Formula	Space group	System	Method	Volume [Å³ per atom]
ordered Ge₀.₂₅Si₀.₇₅O₂	Immm, #71	-	DFT (PBE)	8.5
Cu₂O₂Sr	I4₁/amd, #141	biaxially strained by +0.8% in the (001) plane	DFT (PBE)	15.4